Computed values

DFT (r2SCAN) predicts that interstitial F atom at the Ga-type core of a perfect 60-degree dislocation in GaAs (F4̄3m) (Burgers vector 1/2⟨110⟩, line along ⟨110⟩, glide plane (111), core structure: glide set, with a 5/7 ring and a single period, one defect per 16.0 Å of line) has a d_min(F–X) in bulk, X = any neighboring atom, charge state -1 of 2.30 Å and a q_Löwdin(F), bulk, defect charge -1 of -0.52 e.